First-principles data

## Pb2ZrTiO6 (space group Pmm2)
rVV10+U results
atomic volume: 14 A^3/atom

## ZrSi3O8 (space group C2, monoclinic)
DFT-PBEsol results
average electron effective mass: 0.68 m_0

## SrCaTa2O6 (space group I-42m), +1.5% biaxial strain in the (110) plane
DFT (LDA) results
computed bandgap energy: 0.0 eV

## tripotassium phosphide (K3P) (space group P63/mmc, hexagonal), applied [1-100]–[0001] shear of +1.8%
DFT (LDA) results
average electron effective mass: 0.14 m_0

## TiVO4 (space group Cmmm, orthorhombic), +1.5% [001] uniaxial strain
PET-OMat-S (machine-learned potential) results
atomic volume: 11 A^3/atom

## InB2Sb2As (space group Imm2, orthorhombic)
RPBE results
hole eff. mass (directional harmonic avg.): 0.124 m_0

## TaNb3O8 (space group C2/m, monoclinic), +2% [100] uniaxial strain
revPBE results
N(E) within ~0.4 eV of E_F: 0.460 states/eV per atom

## platinum ditelluride (PtTe2) (space group P-3m1, trigonal), under 3 GPa
DFT (LDA) results
remark: doubtful
average Fermi velocity: 6.071 10⁵ m/s

## InSbSeTe2, free-standing 2D crystal
DFT-HSE06 results
ionisation energy: 5.3 eV

## RuCoSi2 (space group P4/mmm, tetragonal)
DFT-PBE results
lowest Γ-point phonon frequency excluding acoustic modes (imaginary reported as negative): 122.7 cm^-1

## Hf2SnNbO8 (space group Amm2, orthorhombic)
PET-OMat-S (machine-learned potential) results
atomic volume: 12 A^3/atom

## CsPbCl3 (space group I4/mcm)
DFT-PBEsol results
E − E(Pm-3m): -13.31 meV/atom

## In3P2As (space group P63mc, hexagonal)
r²SCAN+rVV10 results
average electron effective mass: 0.07 m_0

## indium monobismuthide (InBi) (space group Pmmn, orthorhombic)
PBE+rVV10L results
N(E) within ~0.4 eV of E_F: 0.499 states/eV per atom

## enargite-type copper selenophosphate, -1% biaxial strain parallel to (100)
DFT-r2SCAN results
E(ε) − E(0): 1.879 meV/atom
mean in-plane stress (negative in compression): -1.300 GPa

## HgMgS2 (space group Cm)
DFT-PBE results
atomic volume: 25 A^3/atom

## IrCu2Al3 (space group Fmm2)
PET-OMat-S (machine-learned potential) results
atomic volume: 14 A^3/atom

## RuCo2Cu (space group Imm2, orthorhombic), -4.5% [010] uniaxial strain
SevenNet-0 (machine-learned potential) results
atomic volume: 12 A^3/atom

## GeHfO4 (space group Cmmm, orthorhombic)
DFT-PBEsol results
computed lowest direct bandgap: 1.496 eV

## Sr3Ti2ZrO9 (space group P4/mmm, tetragonal)
PET-MAD-S 1.6 (machine-learned potential) results
atomic volume: 13 A^3/atom

## Ga7Te10 (space group R32, rhombohedral), under 6 GPa
HSE06@PBE results
computed bandgap energy: 1.4 eV

## Sn3GeSi2N8 (space group Pm), -2% uniaxial strain along [001]
HSE06@PBE results
computed bandgap energy: 2.4 eV

## LiAsF6 (space group R-3), +0.8% biaxial strain in the (0001) plane
DFT-r2SCAN results
remark: doubtful: the pseudopotential, basis or grid may have caused an error
E(ε) − E(0): -0.246 meV/atom
mean in-plane stress (negative in compression): 0.266 GPa

## WGe2 (space group I4/mmm), +1% biaxial strain in the (100) plane, other dimensions held
DFT-PBEsol results
lowest Γ-point phonon frequency excluding acoustic modes (imaginary reported as negative): 164.8 cm^-1